Simulation summary

At the HSE06+D3(BJ) level, Si3GeS6Se2 (P1) shows an incompressibility of 18 GPa.
According to DFT (PBEsol), LiIrBiAsO6 (R3) has an incompressibility of 94 GPa.
At the DFT (PBEsol) level, Pb2AlNbO6 (I4/m) shows an incompressibility of 185 GPa.
According to MACE-MPA-0 (machine-learned potential), Cr2MoVN4 (P3m1) has an incompressibility of 312 GPa.
According to Stillinger-Weber (force field), ordered Hg0.5Zn0.5Se (Pna21) has an incompressibility of 58 GPa.
According to rVV10, CdZnI3Br (P1) has an incompressibility of 10 GPa.
At the DFT (PBEsol) level, Ba2Mg (I4/mmm) shows an incompressibility of 12 GPa.
At the DFT (r2SCAN) level, alpha-NaFeO2-type SrHfN2 shows an incompressibility of 171 GPa.